formula  symmetry  case  method  remark  result
platinum silicide (PtSi)  Pnma  random vacancies on the Si sublattice, concentration 12% on the silicon sublattice, 6.0 per 100 sites overall  DFT-PBEsol  the perfect host distorts too; a cell changed shape, which a film might not allow  DOS at E$_{F}$ 0.25 states/(eV atom)
gas-phase reaction TaCl4(NiPr2) → TaCl4 + NiPr2  -  -  a collision-limit estimate on CCSD(T)//PBE0-D3(BJ)  not checked against measurements  upper-bound log10 k(p→∞) at 200 °C, with k in s⁻¹ -15.0; upper-bound log10 k(p→∞) at 300 °C, with k in s⁻¹ -8.9; upper-bound log10 k(p→∞) at 400 °C, with k in s⁻¹ -4.6
0.5 ML O(3-fold hollow)/Mo(110)-(2×1)  -  C atom (bonded to 2 H, C and Al; C-C 1.53 Å, C-Al 1.97 Å) of intact adsorbed AlEt3, adsorption density 0.89 nm⁻²  RPBE ΔSCF on r2SCAN+rVV10 geometries  its lab check passed, but had no case like this; at best metastable, as a reacted form is lower  C 1s BE (vs. E$_{F}$, one-point calibration to experiment) 283.28 eV
Ru growth on Ru(0001) by thermal ALD, half-cycle A: Ru(dmbd)(CO)$_{3}$, half-cycle B: O$_{3}$  -  doses: 10 Pa for 2 s then 100 Pa for 10 s, with 5 s purges, dmbd: 2,3-dimethylbutadiene  a mean-field microkinetic model on optB88-vdW//rev-vdW-DF2 (worse than guessing on published processes)  this model missed its lab check; the model has no sink for the precursor's carbon, so any that stays limits growth; no sign that the precursor is stable  atomic layer deposition window, upper temperature (scanned 50–400 °C) 400 °C
OH-terminated α-Al$_{2}$O$_{3}$(0001) with 15.3 bridging OH nm⁻²  -  band of the bend of OH bonded to two Al (the highest in wavenumber of 3 such; one mode per cell) at the reacting site before the step O-H* + SiCl4 → O-SiCl3* + HCl, in-plane cell area of 1.4 nm²  r2SCAN+rVV10  such values missed their lab check in r2SCAN+rVV10  harmonic frequency 931 cm⁻¹; harmonic freq. (deuterated, H → D) 706 cm⁻¹
TaN  P-6m2  free-standing 0.76 nm thick (10-10) film, 6 atomic layers, unlike faces with the top one Ta-terminated, 300 K, current along [1-210]  DFT-r2SCAN  not checked against measurements  ballistic Landauer conductance per unit width at μ − E$_{F}$ = -0.2 eV 6.00 G₀/nm; ballistic Landauer conductance per unit width at μ − E$_{F}$ = -0.1 eV 6.08 G₀/nm; ballistic Landauer conductance per unit width at μ − E$_{F}$ = +0.1 eV 6.71 G₀/nm; ballistic Landauer conductance per unit width at μ − E$_{F}$ = +0.2 eV 7.52 G₀/nm
fluorinated β-Ga$_{2}$O$_{3}$(010) with 11.6 F/nm²  -  ligand transfer F* + GeCl4 → Cl* + GeFCl3, which hands Cl to a top Ga atom (originally bonded to 3 F and 2 O), surface area of 1.37 nm² per cell  rev-vdW-DF2//r2SCAN+rVV10  not checked against measurements; the ligand ends on another atom; the surface is metastable, as it has a lower form  ΔE (separated reactants → separated products) -0.21 eV; E$_{des}$(product) 0.14 eV
N on O's site in amorphous In-Ga-Zn oxide (In:Ga:Zn = 3:1:1)  -  at an O site originally bonded to Zn at 1.92 Å, In at 2.06 Å, In at 2.08 Å  DFT-HSE06  a learned potential made the glass; not checked against measurements, and a related check on crystals missed; the RPA puts such levels lower in energy; one site in one model  charge-state transition level (−1/+1) under the CBM 0.65 eV
monoclinic ZrO2  P21/c  Ge on Zr's site next to interstitial F, in its lowest form at each charge  DFT-HSE06  not checked against measurements  CTL (-1/-3) referenced to the valence band edge, cell volume changed hydrostatically by -1.5% 4.095 eV; CTL (-1/-3) referenced to the valence band edge, cell volume changed hydrostatically by +1.5% 3.800 eV; Fermi level above E$_{V}$ at which the stable charge state changes between -1 and -3, with -2% biaxial strain in the (001) plane 4.297 eV; Fermi level above E$_{V}$ at which the stable charge state changes between -1 and -3, with +2% biaxial strain in the (001) plane 3.619 eV; (-1/-3) charge transition level above the VBM at -1% strain under uniaxial stress along [100] 4.052 eV
CH$_{3}$-functionalized α-cristobalite SiO$_{2}$(101) with 4.9 Si–CH$_{3}$ sites/nm²  -  Sn atom (in C4H12N2Sn, which has no bond to the surface; bonded to 2 N) of reacted Sn(NMe2)4 (split into C7H21N3Sn (with CH3 from the slab, with no bond to the surface) and C2H6N (on Si)), adsorption density 0.61 nm⁻²  r2SCAN on r2SCAN+rVV10 geometries  other products may be lower  Bader effective charge of tin in the ground state 1.14 e; final-state Bader charge of Sn, including the core-hole charge 1.50 e; core-hole-induced increase in the adsorbate's Bader electron count (overestimates CT) 0.12
low-density amorphous InGaZnO$_{4}$ (4.75 g/cm³)  -  O atom (bonded to 1 In, 1 Ga and 2 Zn; 3.11 Å from the defect) at interstitial H (charge -1; as H on metal; nearest metals Zn at 1.6 Å, In at 2.1 Å, Zn at 2.1 Å, Ga at 3.0 Å and In at 3.2 Å)  DFT-r2SCAN  not checked against measurements; a learned potential made the glass; usually not the lowest form at this charge; without the cell's charged background, about 0.2 eV higher per unit of positive charge; with the core hole its sign may differ  ΔE$_{B}$(O 1s, initial state) with respect to the pristine-film O average -0.41 eV; ΔE$_{B}$(O 1s, initial state) with respect to the same site in the defect-free cell 0.07 eV
O vacancy with added H near the interface of SiO2 on 4H-SiC(11-20)  -  depth in a-SiO$_{2}$ = 0.6 Å, relative to interface 1  TASK  one site in one model; one charge is only metastable; the passivant doesn't stay bonded at the defect; the same calculation in HSE06 missed its lab check  thermodynamic charge-state transition energy (+3/+2) measured from the valence band top of 4H-SiC -1.11 eV; thermodynamic charge-state transition energy (+3/+1) measured from the valence band top of 4H-SiC -1.04 eV; thermodynamic charge-state transition energy (+2/+1) measured from the valence band top of 4H-SiC -0.98 eV